Within r²SCAN, of the electrons alone, at long wavelengths, rhombohedral C2HgN2O2 (space group R-3m, #166) is found to have a birefringence of 0.678 and a refractive index of 1.756. rhombohedral BBa2ClN2 (space group R-3m, #166) was studied in r²SCAN, of the electrons alone, where its birefringence equals 0.015 and its refractive index equals 1.841. tetragonal LaLiSe2 (space group I41/amd, #141) was studied in r²SCAN, of the electrons alone, at long wavelengths, where its birefringence equals 0.046 and its refractive index equals 2.457. Within r²SCAN, of the electrons alone, monoclinic KSbSe2 (space group C2/c, #15) is found to have a birefringence of 0.870 and a refractive index of 2.499. cubic F3FrMg (space group Pm-3m, #221) was studied in HSE06, of the electrons alone, at long wavelengths, where its birefringence equals 0.000 and its refractive index equals 1.570. Within r²SCAN, of the electrons alone, rhombohedral N2ThZn (space group R-3m, #166) is found to have a birefringence of 0.088 and a refractive index of 2.478. Within r²SCAN, of the electrons alone, at long wavelengths, tetragonal F2Mg (space group I4/m, #87) is found to have a birefringence of 0.025 and a refractive index of 1.325. Measurements on F2Mg (P42/mnm) find a size of the birefringence of 0.012 (single crystal, at 589.3 nm) and a refractive index of 1.39 (at 633 nm). Within r²SCAN, of the electrons alone, at long wavelengths, TiO2-II (space group Pbcn) is found to have a birefringence of 0.241. In the lab, TiO2 (rutile, P42/mnm) shows a size of the birefringence of 0.287 (visible). Within r²SCAN, of the electrons alone, at long wavelengths, monoclinic Ga2S3 (space group Cc, #9) is found to have a birefringence of 0.052 and a refractive index of 2.360. When Ga2S3 (Cc) is measured, the size of the birefringence is 0.0239 (β, monoclinic, single crystal). tetragonal AgKSe (space group P4/nmm, #129) was studied in r²SCAN, of the electrons alone, where its birefringence equals 0.252 and its refractive index equals 2.349. monoclinic Br4Cl4PbSc2 (space group C2/m, #12) was studied in r²SCAN, of the electrons alone, at long wavelengths, where its birefringence equals 0.277 and its refractive index equals 1.950. Within HSE06, of the electrons alone, at long wavelengths, cubic F6GeLi2 (space group Fm-3m, #225) is found to have a birefringence of 0.000 and a refractive index of 1.380. orthorhombic Cs2Ni3Se4 (space group Fmmm, #69) was studied in r²SCAN, of the electrons alone, at long wavelengths, where its birefringence equals 0.672 and its refractive index equals 2.653. Within r²SCAN, of the electrons alone, at long wavelengths, zircon-type O4ScV is found to have a birefringence of 0.186 and a refractive index of 2.161. cubic Ir2Te4Zn (space group Fd-3m, #227) was studied in r²SCAN, of the electrons alone, at long wavelengths, where its birefringence equals 0.000 and its refractive index equals 3.853. cubic Sb4Sr3Zn3 (space group I-43d, #220) was studied in r²SCAN, of the electrons alone, at long wavelengths, where its birefringence equals 0.000 and its refractive index equals 4.281. orthorhombic Ca2SbTe4Tl (space group Cmmm, #65) was studied in r²SCAN, of the electrons alone, where its birefringence equals 0.290 and its refractive index equals 4.134. orthorhombic Na3O4V (space group Pmn21, #31) was studied in r²SCAN, of the electrons alone, at long wavelengths, where its birefringence equals 0.020 and its refractive index equals 1.601. Within r²SCAN, of the electrons alone, at long wavelengths, rhombohedral GeSe is found to have a birefringence of 0.266 and a refractive index of 4.986. As measured, GeSe (Pnma) has a refractive index of 4.25 (at 589 nm). Within r²SCAN, of the electrons alone, at long wavelengths, trigonal Be2Cl5Cs (space group P31m, #157) is found to have a birefringence of 0.041 and a refractive index of 1.651. orthorhombic AlBeF5 (space group Cmc21, #36) was studied in r²SCAN, of the electrons alone, at long wavelengths, where its birefringence equals 0.006 and its refractive index equals 1.332. orthorhombic AlF4K (space group Cmcm, #63) was studied in r²SCAN, of the electrons alone, where its birefringence equals 0.010 and its refractive index equals 1.377. Within r²SCAN, of the electrons alone, at long wavelengths, trigonal K2Mg2O7Si2 (space group P-31m, #162) is found to have a birefringence of 0.018 and a refractive index of 1.673. delafossite AgO2Rh (space group R-3m, #166) was studied in r²SCAN, of the electrons alone, at long wavelengths, where its birefringence equals 0.052 and its refractive index equals 3.210. Within r²SCAN, of the electrons alone, monoclinic C2Hg3N2S2 (space group C2/m, #12) is found to have a birefringence of 1.235 and a refractive index of 2.494. Within r²SCAN, of the electrons alone, rhombohedral RbSbTe2 (space group R-3m, #166) is found to have a birefringence of 1.362 and a refractive index of 3.391. Within HSE06, of the electrons alone, at long wavelengths, rhombohedral CNNaO (space group R3m, #160) is found to have a birefringence of 0.241 and a refractive index of 1.442. In experiments on it, the refractive index is 1.627 (F5_1 type, at 589 nm, along c). Within r²SCAN, of the electrons alone, at long wavelengths, KSeCN (space group P21/c) is found to have a birefringence of 0.187 and a refractive index of 1.674. Within r²SCAN, of the electrons alone, at long wavelengths, orthorhombic K2S2Te (space group Cmc21, #36) is found to have a birefringence of 0.825 and a refractive index of 2.393. Within HSE06, of the electrons alone, at long wavelengths, rhombohedral LuNbO6Ti (space group R3, #146) is found to have a birefringence of 0.138 and a refractive index of 2.158. orthorhombic CO4Th (space group Pmm2, #25) was studied in r²SCAN, of the electrons alone, where its birefringence equals 0.071 and its refractive index equals 1.734. Within r²SCAN, of the electrons alone, at long wavelengths, rhombohedral C4Ca3N4Ru (space group R3m, #160) is found to have a birefringence of 0.384 and a refractive index of 2.273.